Within SevenNet-l3i5 (machine-learned potential), a neutral missing Ga atom (site 2 of 3) in Mg2PdGa8 [#123] (33-atom cell, from the pure elements) is found to have a formation energy of 0.1 eV.

Within PET-OMAD-S (machine-learned potential), neutral H in an interstitial position in PbSnSTe [#2] (32-atom cell, from the pure elements) is found to have a formation energy of 0.8 eV.

Within MACE-MPA-0 (machine-learned potential), a neutral missing Ca atom (next to 3 Ca, 12 Ni and 1 Y) in Ca3YNi8 [#8] (36-atom cell, from the pure elements) is found to have a formation energy of 0.9 eV.

Within DFT-r2SCAN, a neutral missing Te atom (site 3 of 5) in ordered Mg0.8Cd0.2Te [#160] (30-atom cell, from the pure elements) is found to have a formation energy of 4.2 eV.

A neutral Ir vacancy in Y2IrGa [P4/mmm] (32-atom cell, from the pure elements) was studied in PET-MAD-S 1.6 (machine-learned potential), where its formation energy equals 1.3 eV.

Within DFT (LDA), a neutral missing S atom (site 1 of 6) in Cd4Hg3S6Se [#160] (42-atom cell, from the pure elements) (remark: doubtful: it includes the strain energy of another functional's geometry) is found to have a formation energy of 3.2 eV.

Within optB88-vdW, neutral C in an interstitial position in Sc3ZnO [#176] (30-atom cell, from the pure elements) (remark: doubtful: it includes the strain energy of another functional's geometry) is found to have a formation energy of -0.4 eV.

Within PET-OMAD-S (machine-learned potential), a neutral missing Sn atom in Pb2Sn2SSe3 [#166] (32-atom cell, from the pure elements) is found to have a formation energy of 0.9 eV.

Within DFT (LDA), a neutral missing Ga atom (site 1 of 6) in Ga6PAs4Sb [#8] (36-atom cell, from the pure elements) is found to have a formation energy of 2.3 eV.

Within optPBE-vdW, a neutral missing Ag atom (next to 4 Ag, 5 Hf and 1 Pd) in Hf2PdAg3 [#99] (24-atom cell, from the pure elements) is found to have a formation energy of 1.3 eV.

A neutral missing Te atom (site 1 of 6) in ScSb5Se3Te6 [#1] (30-atom cell, from the pure elements) was studied in rVV10, where its formation energy equals 1.5 eV.

A neutral Hf vacancy in HfIr2Zn [Fm-3m] (32-atom cell, from the pure elements) was studied in DFT-r2SCAN, where its formation energy equals 5.4 eV.

A neutral missing Sc atom (site 4 of 6) in YSc6InN8 [#160] (48-atom cell, from the pure elements) was studied in MACE-MPA-0 (machine-learned potential), where its formation energy equals 7.6 eV.

Within DFT-r2SCAN, a neutral In-on-Sb antisite (site 2 of 5) in In3Al3PSb5 [P3m1] (36-atom cell, from the pure elements) (remark: doubtful) is found to have a formation energy of 2.0 eV.

A neutral missing Si atom (6-fold site) in Ni2Si3 [#194] (40-atom cell, Si-rich) was studied in DFT-HSE06 (remark: doubtful: it includes the strain energy of another functional's geometry), where its formation energy equals 2.7 eV.

A neutral Cu antisite on the Nb site in Nb2MoCu [#123] (32-atom cell, from the pure elements) was studied in WC (remark: doubtful: it includes the strain energy of another functional's geometry), where its formation energy equals 1.1 eV.

A neutral missing Si atom (site 3 of 4) in ordered Ge0.75Si0.25 [#6] (64-atom cell, Si-rich) was studied in DFT-HSE06 (remark: doubtful: it includes the strain energy of another functional's geometry), where its formation energy equals 3.1 eV.

A neutral missing Mn atom (9-fold site) in Ca2Mn2O2SSe [#1] (32-atom cell, from the pure elements) was studied in r2SCAN+rVV10 (remark: doubtful: it includes the strain energy of another functional's geometry), where its formation energy equals 3.6 eV.

Neutral H in an interstitial position in Sr3Al2SnO9 [#164] (45-atom cell, from the pure elements) was studied in SevenNet-l3i5 (machine-learned potential), where its formation energy equals -1.6 eV.

A neutral missing W atom (next to 6 S) in W3MoS6Se2 [#187] (36-atom cell, from the pure elements) was studied in r2SCAN+rVV10, where its formation energy equals 5.9 eV.

A neutral Sb vacancy in LiScRhSb [F-43m] (64-atom cell, from the pure elements) was studied in DFT-r2SCAN (remark: doubtful), where its formation energy equals 4.4 eV.

A neutral missing Li atom in Li4Ca3Si2N6 [#12] (30-atom cell, from the pure elements) was studied in DFT-HSE06 (remark: doubtful: it includes the strain energy of another functional's geometry), where its formation energy equals 2.9 eV.

Within DFT-PBEsol, a neutral Ni interstitial in Ba4NiO6 [#167] (44-atom cell, from the pure elements) is found to have a formation energy of 1.9 eV.

A neutral missing Al atom (next to 2 Ag, 4 Al, 1 Co and 3 Ru) in Ru3CoAgAl5 [#8] (30-atom cell, from the pure elements) was studied in r2SCAN+rVV10 (remark: doubtful: it includes the strain energy of another functional's geometry), where its formation energy equals 2.0 eV.